Calculated properties

ωB97M-V//r2SCAN+rVV10 run on amorphous Si2N2O surface terminated with 1.7 NH2, 3.4 OH and 3.4 NH groups per nm², reaction O-H* + BCl3 → O-BCl2* + HCl, 1.18 nm² surface unit cell (remark: not checked against measurements; its edge-sharing tetrahedra may be unusually reactive; one patch of a glass that a learned potential made; the slab has a lower form) finished: reaction energy from the separated reactants to the separated products = -0.88 eV
r2SCAN+rVV10 run on benzaldehyde adsorbed on hydroxylated anatase TiO2(001), with 4.7 terminal OH per nm², coverage 0.78 per nm², intact (remark: not checked against measurements; the real surface's reconstruction is left out) finished: ΔE_ads (negative means binding) = -0.96 eV
rev-vdW-DF2//r2SCAN+rVV10 run on BCl3 on the clean rutile SnO2(110) surface, coverage 0.78 per nm², reacted: split into BCl2 (on O and Sn) and Cl (on Sn), 1 B-Cl bond opened (remark: not checked against measurements; depends on the slab's thickness; other products may be lower) finished: energy of reactive adsorption from the gas phase, negative for exothermic adsorption = -2.71 eV
transition-state theory on r2SCAN+rVV10 run on bare Cu(111), (cyclopentadienyl)tris(dimethylamido)hafnium adsorbed on a full inhibitor layer of 1-octanethiol (bound by OctSH → C8H17S* + ½ H2; 6.1 per nm²), 1.48 nm² cell, gas at 10 Pa (remark: not checked against measurements; with estimated vibrations) finished: log10 of the equilibrium fractional coverage of the molecular (non-dissociated) precursor state at 250 °C, ignoring its reactions = -11.5
HSE06 on r2SCAN geometries run on amorphous InGaZnO4 of low density (5.24 g/cm³), O atom (bonded to 2 In, 1 Ga and 1 Zn; 3.91 Å from the defect) at an O vacancy holding one H (charge -1; as H on metal; the missing O was bonded to 2 Ga and 2 Zn; nearest metals Ga at 1.8 Å, Zn at 2.5 Å, Ga at 2.9 Å, In at 3.3 Å and Zn at 3.5 Å) (remark: such values missed their lab check; a learned potential made the glass; it may ionize in a larger cell; metals trap two of the electrons, and in HSE06 such forms are almost never as stable as charge +1; includes a lasting rearrangement of the glass) finished: NQCC C_Q for ¹⁷O = 3.26 MHz
ωB97M-V//r2SCAN+rVV10 run on otherwise H-covered silicon(001)-2×1, strained by +1.5% in-plane, reaction Cl* + H* → HCl(g) (recombinative desorption) with one atom from each of two neighbouring top atoms that aren't dimerised (SiH-Cl and SiH-H), surface cell area 2.44 nm² (remark: r2SCAN+rVV10 missed its lab check on barriers; a lower path may exist) finished: energy barrier = 2.41 eV, backward barrier from the adsorbed products = 1.50 eV
ωB97X-D3(BJ) run on post-reactive complex in the gas-phase reaction of Rh(CH2CHCH2)3 with HCl to give Rh(CH2CHCH2)2Cl and CH3CHCH2, in the singlet electronic state finished: r(H–C) for the bond made in the reaction = 1.10 angstrom, Mayer bond index of the H-C bond that the reaction creates = 0.96
r2SCAN+rVV10 run on amorphous phase of Si4O5N2, reaction Si-O + H2O → Si-OH + H-O of one molecule with one Si-O bond, pristine network before the molecule arrives, at one representative 1.62 Å bond from the attacked Si in its SiO4 unit to the leaving O, which bridges 2 Si at 128° (remark: a learned potential made the glass) finished: net charge on the attacked Si by Bader partitioning = 3.26 e, Bader charge of the leaving oxygen = -1.62 e